Computed values

formula; symmetry; functional; result
HfZr2NiAu2Al3; Amm2; DFT-r2SCAN; "stiffness coefficient c11 204 GPa; stiffness coefficient c12 123 GPa; stiffness coefficient c13 123 GPa; stiffness coefficient c22 228 GPa; stiffness coefficient c23 97.6 GPa; stiffness coefficient c33 224 GPa"
MgNiGe2; P4/nmm; DFT-r2SCAN; ΔEf -0.17 eV atom⁻¹
Nb2Se9; C2/c; r2SCAN+rVV10; ΔEf -0.59 eV atom⁻¹
Ag2PdCl6; Pnnm; DFT-r2SCAN; "occupation n_4d per Ag atom 9.8; Ag 4d-band center vs. VBM (occupied states) -2.15 eV; occupation n_4d per Pd atom 8.3; Pd 4d-band center vs. VBM (occupied states) -4.07 eV; occupation n_3p per Cl atom 5.4; Cl 3p-band center vs. VBM (occupied states) -2.85 eV"
RaSn2Cl6; C2/m; r2SCAN+rVV10; "mdh* 3.3 m₀; effective density of states in the valence band at 300 K 1.5e+20 cm^-3; energy separation between the two highest valence bands 0.03 eV"
Ti3Cu3Ga2; Pmmm; DFT-r2SCAN; electronic DOS at the Fermi energy 0.50 per eV per atom
LaCu2Au; Cmcm; DFT-r2SCAN; "spectral width of the hyperbolic regime 0.00 eV; average interband ε₂ between 800 and 2500 nm 41"
Na3V(AsO4)(CO3); P21/m; r2SCAN+U; ΔEf -1.95 eV atom⁻¹
La3Pd2Sn3; Cmcm; DFT-r2SCAN; "stiffness coefficient c11 133 GPa; stiffness coefficient c12 54.4 GPa; stiffness coefficient c13 54.6 GPa; stiffness coefficient c22 110 GPa; stiffness coefficient c23 36.8 GPa; stiffness coefficient c33 114 GPa"
Hf2Pt9Cu; P4/mmm; DFT-r2SCAN; "Pt–Cu nearest-neighbor distance 2.75 Å; shortest Pt–Pt bond length 2.75 Å; Hf–Pt nearest-neighbor distance 2.77 Å"
Li2CuScO4; I-4m2; r2SCAN shifted to the HSE06 gap; "ordinary refractive index at 589 nm 6.71; n (E ∥ c, λ = 589 nm) 2.50"
olivine lithium iron phosphate; -; r2SCAN+U; "electron DOS effective mass 24 m₀; effective density of states at the conduction band edge at 300 K 3e+21 cm^-3; gap to the next-higher conduction band in the same spin channel 0.00 eV; mh 39 m₀; mdh* 23 m₀; effective density of states in the valence band at 300 K 2.8e+21 cm^-3"